{"compound": "(C16H17ONTe)(C16H17O2N)", "space_group": "P1", "system": "(11-1) slab", "method": "r2SCAN+D4", "γ_surf [J m-2]": 0.11}
{"compound": "(110) defect chalcopyrite Al2Te4Zn surface", "method": "r2SCAN+rVV10", "remark": "may be polar", "γ_surf [J m-2]": 0.62}
{"compound": "Ta2NiRhBe2", "space_group": "Cmcm", "system": "(110) surface, no spin", "method": "r²SCAN", "γ_surf [J m-2]": 2.50}
{"compound": "(101) O6Sb2Zn surface", "space_group": "P4_2/mnm", "method": "r²SCAN", "γ_surf [J m-2]": 1.43}
{"compound": "(011) CdLi4Te3 surface", "space_group": "C222_1", "method": "r2SCAN+rVV10", "γ_surf [J m-2]": 0.41}
{"compound": "(001) C4ScTa4 surface", "space_group": "I4/m", "method": "r²SCAN", "γ_surf [J m-2]": 2.03}
{"compound": "(013) weberite-type Ca2O7Sb2 surface", "method": "r²SCAN", "remark": "may be polar", "γ_surf [J m-2]": 1.73}
{"compound": "MgMoO4", "space_group": "P-1", "system": "(01-1) surface", "method": "r2SCAN+rVV10", "γ_surf [J m-2]": 0.50}
{"compound": "(001) O5Pr2S2Ti2 surface", "space_group": "I4/mmm", "method": "r²SCAN", "γ_surf [J m-2]": 0.33}
{"compound": "(010) Cu3LiS7Si2Zn surface", "space_group": "Cc", "method": "r²SCAN", "γ_surf [J m-2]": 0.43}
{"compound": "(120) Cu4Li6MgS20Si5Zn4 surface", "space_group": "I-4", "method": "r²SCAN", "γ_surf [J m-2]": 0.60}
{"compound": "(001) Hf4KN9Nb2 surface", "space_group": "P2/m", "method": "r²SCAN", "remark": "may be polar", "γ_surf [J m-2]": 0.99}
{"compound": "Zn24S23", "space_group": "Cm", "system": "(110) surface", "method": "r²SCAN", "γ_surf [J m-2]": 0.74}
{"compound": "(11-20) rhombohedral perovskite KNbO3 surface", "method": "r²SCAN", "γ_surf [J m-2]": 1.02}
{"compound": "(001) BaSSbSc surface", "space_group": "P4/nmm", "method": "r2SCAN+rVV10", "γ_surf [J m-2]": 0.35}
{"compound": "LiAg2SbS4", "space_group": "I-4", "system": "(101) surface", "method": "r2SCAN+rVV10", "γ_surf [J m-2]": 0.43}
{"compound": "YB3O6", "space_group": "P-1", "system": "(001) surface", "method": "r2SCAN+rVV10", "γ_surf [J m-2]": 0.51}
{"compound": "MgPtGe", "space_group": "P-62m", "system": "(11-21) surface", "method": "r²SCAN", "γ_surf [J m-2]": 0.98}
{"compound": "(100) L12 Ag3Au surface", "space_group": "Pm-3m", "method": "r²SCAN", "γ_surf [J m-2]": 1.03}
{"compound": "Ra4CuAsS3", "space_group": "P63/mmc", "system": "(11-22) surface", "method": "r²SCAN", "remark": "perhaps lowered by a distortion", "γ_surf [J m-2]": 0.64}
{"compound": "(21-30) In4Mg3 surface", "space_group": "R-3", "method": "r2SCAN+rVV10", "γ_surf [J m-2]": 0.62}
{"compound": "(10-1) Al3CuO6 surface", "space_group": "C2", "method": "r2SCAN+U", "γ_surf [J m-2]": 1.65}
{"compound": "(11-20) Ge2SeTe surface", "space_group": "R3m", "method": "r²SCAN", "γ_surf [J m-2]": 0.32}
{"compound": "(0001) AlAs8SbSi2Te6 surface", "space_group": "R3", "method": "r2SCAN+rVV10", "γ_surf [J m-2]": 0.12}
{"compound": "(01-18) Bi4CuDy2Mg2Ni surface", "space_group": "R3m", "system": "non-spin-polarized", "method": "r2SCAN+rVV10", "γ_surf [J m-2]": 0.92}
{"compound": "(001) CrNaO4Ti surface", "space_group": "P2_1/m", "system": "alternative termination", "method": "r²SCAN", "remark": "may be polar", "γ_surf [J m-2]": 1.24}
{"compound": "(111) Li2Mn3NiO8 surface", "space_group": "P4_332", "method": "r²SCAN", "remark": "may be polar", "γ_surf [J m-2]": 1.67}
{"compound": "(100) AsPd6Si surface", "space_group": "Pmc2_1", "method": "r²SCAN", "γ_surf [J m-2]": 1.33}
{"compound": "(110) AuIn2 surface", "space_group": "Fm-3m", "method": "r²SCAN", "γ_surf [J m-2]": 0.69}
{"compound": "(101) BiIr3Sn2TaVZr surface", "space_group": "Cm", "method": "r²SCAN", "remark": "may be polar", "γ_surf [J m-2]": 1.94}
{"compound": "(01-1) CuNb7O21ScTc surface", "space_group": "P1", "method": "r²SCAN", "γ_surf [J m-2]": 1.02}
{"compound": "(100) Pd5Tl3 surface", "space_group": "Pbcm", "method": "r²SCAN", "γ_surf [J m-2]": 0.89}